{"formula": "a single Au adatom on Co(0001) under 3% of biaxial tension", "xc": "RPBE", "nearest-neighbour distance to Co at the saddle point for the most facile hop [Å]": 2.54, "Δz from the clean surface's topmost atom, at the saddle point of the hop with the lowest activation energy [Å]": 2.14, "Bader charge at the saddle point for the most favorable hop [e]": -0.36, "magnitude of the adatom's Hirshfeld magnetic moment (spin only) at the easiest hop's transition state [μ_B]": 0.08}